First-principles data

Calculations on Au2CdGeSeSTe2 (Cm) with MACE-MPA-0 (machine-learned potential) yield a volume of 29 Å³/atom.